compound & system & theory & 1D u$_{rms}$(O) at 0 K (r2SCAN+U) [Å] & 1D u$_{rms}$(O) at 298 K (r2SCAN+U) [Å] \\
\hline
rock salt manganese(II) oxide & element: O & harmonic phonons (r²SCAN+U, with PBEsol+U's Born charges) & 0.058 & 0.08 \\